Q: What does DD-r2SCANH with spin-orbit coupling give for CuBe₂O₂F (P6₃/mmc, no. 194)?
A: The excess of the least direct gap over the band gap by DD-r2SCANH is 0.00 eV.

Q: What does DD-r2SCANH with spin-orbit coupling give for KBrCl2 (Pnma)?
A: The excess of the least direct gap over the band gap by DD-r2SCANH is 0.01 eV.